Simulation summary

Task: estimate the r²SCAN result for CsSmZnTe₃ (Cmcm, No. 63).
Answer: formation energy per atom -1.3 eV/atom

Task: estimate the r2SCAN+rVV10 result for Li₂PdP₂O₇ (Imma, No. 74).
Answer: formation energy per atom -2.2 eV/atom

Q: What does r2SCAN+rVV10 give for Ti3PdZn2 (P4/mmm)?
A: The formation energy per atom is -0.3 eV/atom.

Task: estimate the r²SCAN result for Ba₃In₂O₅Te (Pmma, No. 51) (spin-unpolarized).
Answer: formation energy per atom -2.3 eV/atom

Q: What does r²SCAN give for BaHg₁₂Cd₁₁O₂₄ (C2/m, No. 12)?
A: The formation energy per atom is -0.9 eV/atom.

Task: estimate the r²SCAN result for MgRuO₄ (Cmcm, No. 63).
Answer: formation energy per atom -1.5 eV/atom

Q: What does r²SCAN give for Cs₂SnSb₂S₆ (P3̄, No. 147)?
A: The formation energy per atom is -0.8 eV/atom.

Task: estimate the r2SCAN+rVV10 result for DyFeB (P4/nmm).
Answer: formation energy per atom -0.3 eV/atom